First-principles data

crystal	symmetry	system	theory	remark	result
Sr2CuSbBr2	R3m	-	r²SCAN+rVV10 with independent particles and HSE06's gap, where absorption reaches 1 per μm	by direct transitions alone, 0.61 eV above the indirect gap	absorption onset (α = 1 μm⁻¹) 2.07 eV
NbS2I2	C2/m	-	an independent-particle absorption spectrum (r²SCAN+D3, shifted to HSE06's gap)	by direct transitions alone, 0.44 eV above the indirect gap	absorption onset (α = 1 μm⁻¹) 2.60 eV
barium copper scandium telluride (BaCuScTe3)	Cmcm	-	r²SCAN+rVV10 with independent particles and HSE06's gap, where absorption reaches 1 per μm	by direct transitions alone, 0.44 eV above the indirect gap	absorption onset (α = 1 μm⁻¹) 1.30 eV
NaGeNSe	Pca21	-	r²SCAN+rVV10 with independent particles and HSE06's gap, where absorption reaches 1 per μm	0.36 eV above the gap	absorption onset (α = 1 μm⁻¹) 2.71 eV
CaSbI2	P-3m1	-	an independent-particle absorption spectrum (r²SCAN, shifted to HSE06's gap)	-	absorption onset (α = 1 μm⁻¹) 1.92 eV; electronic contribution to the relative permittivity at the independent-particle level 5.94; theoretical blueshift of the optical absorption onset from the electronic band gap 0.68 eV
cesium sodium copper arsenide (CsNa2Cu3As2)	R-3m	-	r²SCAN+rVV10 with independent particles and HSE06's gap, where absorption reaches 1 per μm	-	absorption onset (α = 1 μm⁻¹) 1.05 eV
rubidium tin oxide (Rb2SnO2)	P2_12_12_1	-	r²SCAN+rVV10 with independent particles and HSE06's gap, where absorption reaches 1 per μm	-	absorption onset (α = 1 μm⁻¹) 3.08 eV
SbO2	Pnna	-	r²SCAN+rVV10 with independent particles and HSE06's gap, where absorption reaches 1 per μm	-	absorption onset (α = 1 μm⁻¹) 3.51 eV
hexagonal antiperovskite Ba3SbN	P6_3/mmc	-	an independent-particle absorption spectrum (r²SCAN, shifted to HSE06's gap)	-	absorption onset (α = 1 μm⁻¹) 1.70 eV; electronic contribution to the relative permittivity at the independent-particle level 8.39; polarization anisotropy of the absorption onset 0.08 eV; theoretical blueshift of the optical absorption onset from the electronic band gap 0.22 eV
AlGeSe	R-3m	gap: own, wavelength: 589, thickness: 500	r²SCAN with independent particles and r²SCAN's gap, where absorption reaches 1 per μm	-	absorption onset (α = 1 μm⁻¹) 1.76 eV
Ba3Zn2As2O2	R-3m	-	r²SCAN with independent particles and r²SCAN's gap, where absorption reaches 1 per μm	by direct transitions alone, 0.05 eV above the indirect gap	absorption onset (α = 1 μm⁻¹) 1.14 eV
r-BN	R3m	gap: HSE06, wavelength: 589, thickness: 500	r²SCAN with independent particles and HSE06's gap, where absorption reaches 1 per μm	by direct transitions alone, 0.55 eV above the indirect gap	absorption onset (α = 1 μm⁻¹) 6.10 eV
barium iridium niobium oxide (Ba2IrNbO6)	Fm-3m	gap: HSE06, wavelength: 589, thickness: 500	r²SCAN+rVV10 with independent particles and HSE06's gap, where absorption reaches 1 per μm	-	absorption onset (α = 1 μm⁻¹) 3.69 eV
LaZnSbO	P4/nmm	-	r²SCAN+rVV10 with independent particles and HSE06's gap, where absorption reaches 1 per μm	1.47 eV above the gap	absorption onset (α = 1 μm⁻¹) 2.04 eV
potassium silver sulfide (KAg3S2)	Fd-3m	-	r²SCAN with independent particles and HSE06's gap, where absorption reaches 1 per μm	0.44 eV above the gap	absorption onset (α = 1 μm⁻¹) 2.77 eV
mercury tin fluoride (Hg2SnF4)	I4/m	-	r²SCAN+rVV10 with independent particles and HSE06's gap, where absorption reaches 1 per μm	by direct transitions alone, 0.07 eV above the indirect gap	absorption onset (α = 1 μm⁻¹) 2.12 eV
ZnLuPO	R-3m	-	r²SCAN with independent particles and r²SCAN's gap, where absorption reaches 1 per μm	by direct transitions alone, 1.10 eV above the indirect gap	absorption onset (α = 1 μm⁻¹) 2.41 eV
SnWO3F2	P1	-	r²SCAN with independent particles and HSE06's gap, where absorption reaches 1 per μm	by direct transitions alone, 1.54 eV above the indirect gap	absorption onset (α = 1 μm⁻¹) 3.79 eV
copper zirconium chloride (Cu2ZrCl6)	Cm	-	r²SCAN+rVV10 with independent particles and HSE06's gap, where absorption reaches 1 per μm	by direct transitions alone, 0.15 eV above the indirect gap	absorption onset (α = 1 μm⁻¹) 3.48 eV
K3NaAu2As2	P21/m	gap: HSE06, wavelength: 1550, thickness: 500	r²SCAN+rVV10 with independent particles and HSE06's gap, where absorption reaches 1 per μm	-	absorption onset (α = 1 μm⁻¹) 1.75 eV
GeNb2O6	Cc	-	r²SCAN with independent particles and HSE06's gap, where absorption reaches 1 per μm	by direct transitions alone, 0.06 eV above the indirect gap	absorption onset (α = 1 μm⁻¹) 2.75 eV
tin tungsten oxide (Sn2WO5)	C2/m	-	r²SCAN with independent particles and HSE06's gap, where absorption reaches 1 per μm	by direct transitions alone, 0.64 eV above the indirect gap	absorption onset (α = 1 μm⁻¹) 3.66 eV
TlSbS2	Pm	gap: HSE06, wavelength: 589, thickness: 500	r²SCAN with independent particles and HSE06's gap, where absorption reaches 1 per μm	by direct transitions alone, 0.18 eV above the indirect gap	absorption onset (α = 1 μm⁻¹) 1.13 eV
barium gallium tin hydride (BaGaSnH)	P-3m1	-	r²SCAN with independent particles and G0W0's gap, where absorption reaches 1 per μm	by direct transitions alone, 0.13 eV above the indirect gap	absorption onset (α = 1 μm⁻¹) 0.70 eV
AsO2	Pnma	-	r²SCAN with independent particles and G0W0's gap, where absorption reaches 1 per μm	by direct transitions alone, 0.15 eV above the indirect gap	absorption onset (α = 1 μm⁻¹) 6.91 eV
cadmium indium gallium telluride (CdInGaTe4)	I-4	-	r²SCAN+rVV10 with independent particles and r²SCAN+rVV10's gap, where absorption reaches 1 per μm	-	absorption onset (α = 1 μm⁻¹) 1.58 eV
rhombohedral In2ZnS4	R3m	-	r²SCAN+rVV10 with independent particles and r²SCAN+rVV10's gap, where absorption reaches 1 per μm	-	absorption onset (α = 1 μm⁻¹) 1.22 eV
HgBaTeSe	Cmc2_1	-	r²SCAN with independent particles and vdW-DF-cx's gap, where absorption reaches 1 per μm	by direct transitions alone, 0.05 eV above the indirect gap	absorption onset (α = 1 μm⁻¹) 0.82 eV
InSbO4	I4_1md	-	r²SCAN+rVV10 with independent particles and HSE06's gap, where absorption reaches 1 per μm	0.55 eV above the gap	absorption onset (α = 1 μm⁻¹) 2.81 eV
thorianite (ThO2)	-	-	an independent-particle absorption spectrum (r²SCAN, shifted to HSE06's gap)	by direct transitions alone, 0.23 eV above the indirect gap	absorption onset (α = 1 μm⁻¹) 6.35 eV
potassium zinc arsenide (K4ZnAs2)	R-3m	-	an independent-particle absorption spectrum (r²SCAN, shifted to HSE06's gap)	by direct transitions alone, 0.72 eV above the indirect gap	absorption onset (α = 1 μm⁻¹) 2.09 eV
potassium sulfide (K2S5)	P2_12_12_1	-	r²SCAN+rVV10 with independent particles and HSE06's gap, where absorption reaches 1 per μm	by direct transitions alone, 0.13 eV above the indirect gap	absorption onset (α = 1 μm⁻¹) 2.81 eV